Computed values

## gaseous Al(OEt)3, name: triethoxoaluminium
binary-encounter-Bethe (BEB) theory on G0W0 levels//ωB97X-D3(BJ) results
remark: not checked against measurements
total EI cross section (12 eV): 0.569 Å²
total EI cross section (15 eV): 2.69 Å²
total EI cross section (20 eV): 8.13 Å²
total EI cross section (30 eV): 16.4 Å²
total EI cross section (50 eV): 23.6 Å²
total EI cross section (70 eV): 25.4 Å²

## manganese cluster containing 5 atoms, supported on iridium(111), lowest form found, unreacted with the surface
PBEsol results
remark: the same calculation in r2SCAN+rVV10 missed its lab check
average adatom–adatom binding energy per atom of the cluster, isolated-adatom reference (positive = attractive): 0.14 eV
energy required to detach a single atom from the cluster onto the bare surface as an isolated adatom: 0.29 eV
E<sub>bind</sub> per atom, free-atom reference (positive = stable): 4.33 eV
E_3 + E_2 − E<sub>N</sub> (adsorbed clusters, N the total number of atoms): 0.39 eV